First-principles data

Calculations on one Kr atom in amorphous Y2Si2O7 (at one cell's lowest site, centred 2.44 Å from the nearest atom of the undisturbed glass, closest contact Kr to O 2.82 Å, at rest) with r2SCAN+rVV10 (remark: a learned potential made the glass; bonds of the glass change) yield a Bader charge of Kr of 0.02 e, a largest displacement of an atom of the glass of 1.71 Å, a strain energy of the glass of 0.52 eV and a strain energy that stays once the gas is removed of 0.18 eV.